r2SCAN gives the (110) face of CsBaYWO6 in F-43m, cubic a surface energy per unit area of 1.02 J/m2.

r2SCAN predicts that the (100) face of IrPtP4 in P21/c, monoclinic has a surface energy per unit area of 1.51 J/m2.

r2SCAN+rVV10 predicts that the (021) face of K3Cu5Se5 in C2221, orthorhombic (remark: perhaps lowered by a distortion) has a surface energy per unit area of 0.36 J/m2.

r2SCAN predicts that the (001) face of LaAg8Al4 in I4/mmm, tetragonal has a surface energy per unit area of 1.16 J/m2.

PBEsol predicts that the (10-14) face of Ti3B2C2 in R-3m, rhombohedral has a surface energy per unit area of 3.03 J/m2.

r2SCAN+rVV10 predicts that the (100) surface of CsK2P in Fm-3m has a surface energy per unit area of 0.34 J/m2.

r2SCAN gives the (331) surface of ZrPtSn in F-43m (remark: may be polar) a surface energy per unit area of 1.94 J/m2.

r2SCAN gives the (100) surface of Ni2GaO4 in Pmma a surface energy per unit area of 1.49 J/m2.

r2SCAN predicts that the (10-14) surface of CaCdO2 in R-3m has a surface energy per unit area of 0.76 J/m2.

r2SCAN+U predicts that the (210) face of ordered Sr1.5Ca0.5MnO4 in P4mm, tetragonal has a surface energy per unit area of 1.36 J/m2.

PBEsol gives the (10-14) face of BaPt2Au in R-3m, rhombohedral a surface energy per unit area of 0.97 J/m2.

r2SCAN+rVV10 predicts that the (021) surface of Hg2PoSe in Pmmn (remark: perhaps lowered by a distortion) has a surface energy per unit area of 0.06 J/m2.

r2SCAN gives the (100) face of Zn2BeTe3 in Imm2, orthorhombic a surface energy per unit area of 0.34 J/m2.

PBEsol predicts that the (021) surface of TiTaO4 in Pmc21 has a surface energy per unit area of 0.52 J/m2.

r2SCAN predicts that the (10-11) face of ScInGa2S6 in P31, trigonal has a surface energy per unit area of 0.47 J/m2.

r2SCAN predicts that the (100) surface of GdAlO3 perovskite in Pnma has a surface energy per unit area of 1.75 J/m2.